Simulation summary

According to RPA+ on HSE06's orbitals, zirconium hopping between interstitial positions in monoclinic HfO2 (4+ charge state) (remark: this method missed its lab check) has a [1 0 0] migration barrier of 2.44 eV.
According to HSE06, the arsenic-arsenic pair (As_Te–As_Te) in sphalerite-type CdTe has a binding energy for As_Te (q = -1) + As_Te (q = -1) ⇌ (As_Te–As_Te) (q = -2) (positive means attraction) of -0.31 eV.
At the r2SCAN level, a random alloy of Al3BiC3 (R-3m) (remark: The cell didn't keep the structure that is given, since its atoms moved up to 1.6 Å from their sites, so its values are those of a distorted form) shows an average length of the aluminum–carbon bonds in this structure of 2.10 Å and an average length of the bismuth–carbon bonds in this structure of 2.58 Å.
At the PBE0 level, the sulfur-carbon pair (S_O–C_O) in alpha-quartz SiO2 (P3_221) (remark: C_O–S_O(+3) may not be converged) shows a binding energy for C_O (q = +2) + S_O (q = +1) ⇌ (C_O–S_O) (q = +3) (positive means attraction) of 0.73 eV.
At the r2SCAN level, a (01-12)-oriented Zr4O surface (R-3) (a half-occupied layer of Zr termination above 2 Zr and 2 O and, on the other side, a half-occupied layer of Zr termination above 2 Zr and O) shows a mean surface energy γ of 2.01 J/m^2 and an isotropic part of the mean tensile surface stress of 1.5 N/m.
According to r2SCAN, the tellurium-tin pair (Te_As–Sn_Ga) in zinc-blende GaAs has a binding energy for Sn_Ga (q = +1) + Te_As (q = +1) ⇌ (Sn_Ga–Te_As) (q = +2) (positive means attraction) of -0.47 eV.
At the r2SCAN+rVV10 level, a (13-3)-oriented La2Ba9S12 surface (C2/m) (2 S termination above Ba9La2S8, from the bulk band edges) shows an ionization energy of 4.81 eV.
According to r2SCAN+U, CrBaF5 (P2_12_12_1) has a V/N of 14.0 Å³ per atom.
At the r2SCAN with HSE06 band edges level, a missing magnesium atom in antiperovskite BiMg3N (growth conditions giving the lowest defect formation energy) shows an energy of formation for net charge +2 with the electron chemical potential at the VBM of 3.12 eV, an energy of formation for net charge 0 with the electron chemical potential at the VBM of 2.56 eV, an energy of formation for net charge -1 with the electron chemical potential at the VBM of 2.57 eV and an energy of formation for net charge -2 with the electron chemical potential at the VBM of 2.60 eV.
At the r2SCAN level, the (001) surface of ZnGa2SiAs4 (I-42m) (ending in half a plane of Ga over 2 As) shows an offset of the empty surface band minimum below the bulk CBM of 0.17 eV and an azimuthally averaged tensile surface stress of 0.1 N/m.
At the r2SCAN+rVV10 with HSE06 band edges level, interstitial H in GaAl2Sb3 (Cc) (in the growth that favours it most) shows a midgap formation energy of 1.59 eV.
According to r2SCAN+U, a (10-1)-oriented RbVF4·2H2O surface (C2/c) (H termination above FHO) has a position of filled surface states above the valence band edge of 0.15 eV and an azimuthally averaged tensile surface stress of 0.3 N/m.